DFT results

(010) MoTa5 surface in #65, 6.9 Å slab / DFT-HSE06 / work function 4.95 eV
(010) copper indium sulfide surface in #33, 15.5 Å slab / DFT-r2SCAN / CBM depth below vacuum 4.41 eV [expt.: CuInS2 (chalcopyrite, I-42d): electron affinity = 4.04 eV]
AlGa2InSb4 in #115, neutral Al-on-Sb antisite defect (next to 2 Ga and 2 In), 32 atoms per supercell / DFT-r2SCAN / average outward displacement of the defect's nearest neighbors -0.122 Å / displacement d_max of the most displaced host atom 0.163 Å
SrMgCu2 in P63/mmc, neutral Sr vacancy, 32-atom cell / DFT-r2SCAN / D(E) averaged from about 0.4 eV below to about 0.4 eV above E_F 0.444 states/eV per atom
TlKSe2 in #140, neutral Ne at an interstitial site, 32-atom host supercell, chemical potentials taken from the elemental phases / DFT-PBEsol / energy of formation 1.25 eV
CaLaPd4Ge2 in P-6m2, (11-20) surface, 10.9 Å film / DFT-HSE06 (remark: doubtful: it includes the strain energy of another functional's geometry) / surface energy γ 1.08 J/m^2
GaInSeTe in #186, two-dimensional (2D) nanosheet, 2-layer / r²SCAN+D3(BJ) (remark: doubtful) / ionisation energy 5.91 eV
AlCuCoIr, slab cut parallel to the (110) plane, thickness of about 8 Å, with substitution of the outermost Al by Ru / DFT-HSE06 / D(E) averaged from about 0.2 eV below to about 0.2 eV above E_F 0.307 states/eV per atom / electron spin polarization in an energy window around E_F -34.46 % / largest on-site spin moment 2.284 μ_B